A Li_Si center in quartz (SiO2) [P3_221, trigonal] was studied in DFT-r2SCAN (remark: this charge state isn't settled), where its local moment on the Li atom (charge +2, in its PAW sphere) equals 0.00 μB and its local moment on the Li atom (charge 0, in its PAW sphere) equals -0.01 μB.

A Li_Ta center in B-Ta2O5 was studied in DFT-r2SCAN (remark: the spin is unsure; this charge state isn't settled), where its local moment on the Li atom (charge +2, in its PAW sphere) equals -0.01 μB, its local moment on the Li atom (charge +1, in its PAW sphere) equals 0.00 μB and its local moment on the Li atom (charge -1, in its PAW sphere) equals 0.00 μB.

A Li_Si center in β-Si3N4 was studied in DFT-r2SCAN (remark: the spin is unsure), where its local moment on the Li atom (charge -1, in its PAW sphere) equals -0.01 μB and its local moment on the Li atom (charge -2, in its PAW sphere) equals -0.01 μB.

Within DFT-r2SCAN, a Li_Al center in 2H-AlN (remark: the spin is unsure; this charge state isn't settled) is found to have a local moment on the Li atom (charge 0, in its PAW sphere) of 0.03 μB.